Computed values

Crystal, Symmetry, System, Method, Remark, Result
Be3O13P4, P4_12_12, -, DD-r²SCANH, -, difference between the lowest direct and fundamental band gaps (E_dir − Eg) in DD-r2SCANH 0.00 eV
CoGeO3, R-3, -, r²SCAN+U, -, formation energy -1.68 eV atom⁻¹
Fe3Co4Ge, Im-3m, transition: Curie, "PBE force theorem, mean field", -, mean-field Curie temperature from the magnetic force theorem 1724 K
RbTi(CO3)2, P63/mmc, -, r²SCAN+rVV10, -, density 3.33 g/cm³; cohesive energy (E_coh) 5.92 eV atom⁻¹
Li2PtIn, F-43m, -, r2SCAN, -, G-modulus 24 GPa; Young modulus 66 GPa
B2Re3V, Fmm2, -, r2SCAN, -, computed band gap Eg 0.00 eV
O3Ta2, R-3, no spin, PBE, -, density 9.79 g/cm³; cohesive energy (E_coh) 7.50 eV atom⁻¹
Mn4O12PrSr3, Amm2, -, r2SCAN, -, cell volume per atom 11.1 Å³/atom
sodium ferrite, I-42d, -, a study of an altermagnet's splitting in HSE06 (with r²SCAN's k-mesh correction), from a coarse k-mesh, mean altermagnetic spin-splitting energy calculated with the HSE06 hybrid functional 0.026 eV
tetragonal spinel copper manganite, -, -, r²SCAN+U, -, total magnetic moment per atom 1.00 Bohr magnetons per atom
CrF6FeIn, I-4m2, -, r²SCAN+U, -, total magnetic moment per atom 0.78 Bohr magnetons per atom
MnVO2F4, P1, -, r²SCAN+U, -, cell volume per atom 12.2 Å³/atom
thortveitite-type scandium pyrogermanate, -, -, r2SCAN, -, G-modulus 61 GPa; Young modulus 161 GPa
chalcopyrite copper indium sulfide, -, -, DD-r²SCANH with spin-orbit coupling, -, difference between the lowest direct and fundamental band gaps (E_dir − Eg) in DD-r2SCANH 0.00 eV
magnesium pyrosulfate, P2_12_12_1, -, r2SCAN, -, total magnetic moment per atom 0.00 Bohr magnetons per atom
Na5InS4, P21, -, r2SCAN, -, cell volume per atom 23.9 Å³/atom
ZnInBS4, I-4, -, r²SCANh, -, total magnetic moment per atom 0.00 Bohr magnetons per atom
Sn5I12, P312, -, r²SCAN+rVV10, -, density 5.03 g/cm³; signed distance to the hull of all other phases (positive above) 23 meV/atom; cohesive energy (E_coh) 2.51 eV atom⁻¹
Ba2In6Se11, P1, -, HSE06, -, computed band gap Eg 1.96 eV
Cl5I2MoZr, Pc, -, r²SCAN+U, -, total magnetic moment per atom 0.00 Bohr magnetons per atom
InLaSe4Sr2, Cmmm, -, HSE06, -, computed band gap Eg 1.45 eV
AgBiCs2, Cmme, -, HSEsol, -, total magnetic moment per atom 0.00 Bohr magnetons per atom
S25Se3V14, P3, -, r²SCAN+rVV10, -, density 3.72 g/cm³; signed distance to the hull of all other phases (positive above) 41 meV/atom; cohesive energy (E_coh) 4.69 eV atom⁻¹
CdB2O4, I-4, -, r2SCAN, -, density 5.07 g/cm³; signed distance to the hull of all other phases (positive above) 52 meV/atom; cohesive energy (E_coh) 5.75 eV atom⁻¹